{"formula": "LaYMn2Os2P4", "sg": "C222", "xc": "HSE06", "θD from the mean sound velocity [K]": 446.2}
{"formula": "LiSr2AuO4", "sg": "P4/mmm", "xc": "SG4", "θD from the mean sound velocity [K]": 377.8}
{"formula": "MgAgZn2", "sg": "I-4m2", "xc": "r²SCAN", "θD from the mean sound velocity [K]": 222.1}
{"formula": "indium aluminum gallium nitride In2AlGa3N6", "sg": "P1", "xc": "GFN1-xTB (tight binding)", "θD from the mean sound velocity [K]": 388.5}
{"formula": "NbV3Au3", "sg": "P6mm", "xc": "PET-OMat-S (machine-learned potential)", "remark": "not the ground state", "θD from the mean sound velocity [K]": 280.0}
{"formula": "intermetallic WPd2Ag", "sg": "P4/mmm", "xc": "HSE06", "θD from the mean sound velocity [K]": 312.6}
{"formula": "As2In4NP", "sg": "P-42m", "xc": "GGA-PBEsol", "θD from the mean sound velocity [K]": 255.0}
{"formula": "Ge2Sc2Te7", "sg": "C2/m", "xc": "GGA-PBEsol", "θD from the mean sound velocity [K]": 147.7}
{"formula": "LaYO2Te", "sg": "I4mm", "xc": "GGA-PBEsol", "θD from the mean sound velocity [K]": 290.1}
{"formula": "tantalum vanadium nitride TaVN2", "sg": "Pmma", "xc": "GGA-PBEsol", "θD from the mean sound velocity [K]": 691.8}
{"formula": "C2CaLa4Sn2Sr", "sg": "I4/mmm", "xc": "PET-OMAD-S (machine-learned potential)", "θD from the mean sound velocity [K]": 268.6}
{"formula": "MoGeO2", "sg": "C2/m", "xc": "rVV10", "θD from the mean sound velocity [K]": 460.4}
{"formula": "intermetallic TiRu2RhAl2", "sg": "Cmmm", "xc": "GGA-PBEsol", "θD from the mean sound velocity [K]": 512.2}
{"formula": "intermetallic Nb5Ga", "sg": "P2/m", "xc": "HSE06", "θD from the mean sound velocity [K]": 332.4}
{"formula": "MgS6Se2Zn7", "sg": "P3m1", "xc": "GGA-PBEsol", "θD from the mean sound velocity [K]": 322.6}
{"formula": "magnesium lutetium oxide MgLu2O4", "sg": "Imma", "xc": "HSE06", "θD from the mean sound velocity [K]": 371.2}
{"formula": "SrNbSbO6", "sg": "P312", "xc": "PET-OMat-S+D3(BJ) (machine-learned potential)", "θD from the mean sound velocity [K]": 387.0}
{"formula": "GeHfO8Zr2", "sg": "C2/m", "xc": "GGA-PBEsol", "θD from the mean sound velocity [K]": 573.7}
{"formula": "strontium calcium oxide Sr3CaO4", "sg": "Cmmm", "xc": "GGA-PBEsol", "θD from the mean sound velocity [K]": 474.8}
{"formula": "intermetallic Ni2CuIn", "sg": "P4/mmm", "xc": "GGA-PBEsol", "θD from the mean sound velocity [K]": 387.9}
{"formula": "BaO9Sn2Sr2Ti", "sg": "P3m1", "xc": "rigid-ion Morse (force field)", "θD from the mean sound velocity [K]": 535.2}
{"formula": "Be4S7SeZn4", "sg": "P3m1", "xc": "GGA-PBEsol", "θD from the mean sound velocity [K]": 445.6}
{"formula": "Ag2SSnTe2", "sg": "Cmc21", "xc": "optPBE-vdW", "θD from the mean sound velocity [K]": 144.7}
{"formula": "strontium gallium scandium sulfide SrGaScS4", "sg": "P4/nbm", "xc": "HSE06", "θD from the mean sound velocity [K]": 264.0}